DFT results

Q: What does r2SCAN on HSE06 geometries give for Sc replacing Mg paired with B replacing Mg (ScMg–BMg) in magnesium oxide (Fm3̄m) (charge +1, spin 1/2, about Cs symmetry, nucleus: O with 4 Mg at 1.98 to 2.12 Å and 1 Sc at 2.04 Å, 2.76 Å from the atom with the most spin, mean of 2 alike) (remark: in a test radical the isotropic part was over 25% off the all-electron value)?
A: The ¹⁷O isotropic hyperfine coupling constant is -45.1 MHz and the anisotropic part b of the ¹⁷O hyperfine interaction (A∥ = a_iso + 2b) is -5.15 MHz.

Q: What does r2SCAN on HSE06 geometries give for an O monovacancy (VO) in rutile (titanium dioxide) (charge 0, spin 1, about C1 symmetry, nucleus: O with 3 Ti at 1.75 to 2.03 Å, 7.2 Å from the atom with the most spin) (remark: in a test radical the isotropic part was over 25% off the all-electron value)?
A: The ¹⁷O isotropic hyperfine coupling constant is 1.87 MHz and the anisotropic part b of the ¹⁷O hyperfine interaction (A∥ = a_iso + 2b) is -0.85 MHz.